When MgSn2Cl6 (magnesium tin chloride) (C2/m) is calculated with r2SCAN+rVV10, the average volume per atom is 26.3 Å³/atom.
When Cu2SnTe3 (copper tin telluride) (Imm2) (biaxial ε∥ = +0.5%, (010) plane) is calculated with DFT (PBEsol), the calculated electronic band gap is 0.00 eV.
When C2ZnN2 (I-42d) (under an applied pressure of 4 GPa) is calculated with r2SCAN+D3(BJ), the calculated Eg^dir is 5.351 eV.
When Hg2Mg3S4Se (R3m) (in the unit cell of Pb2Mg3S4Se) is calculated with r2SCAN meta-GGA, the harmonic average of the effective mass of holes over crystal directions is 0.332 m_0.
We ran DFT (PBEsol) on Sr3Li2Zn2As4 (strontium lithium zinc arsenide) (P-3m1) (remark: doubtful: the gap is so narrow that the bands may be crossed or inverted) and found that its calculated Eg^dir is 0.170 eV.
We ran r2SCAN+D3(BJ) on Hf2VS6 (hafnium vanadium sulfide) (R-3) (under an applied pressure of 2 GPa) and found that its average volume per atom is 19.6 Å³/atom.
When Ca2AgGe2 (C2/m) (on the lattice of Ca2CuGe2) is calculated with DFT (PBEsol), the DOS within ~0.2 eV of EF is 0.302 states/eV per atom.
When V2ReS6 (vanadium rhenium sulfide) (Cm) is calculated with r2SCAN+D3(BJ), the DOS within ~0.2 eV of EF is 0.406 states/eV per atom.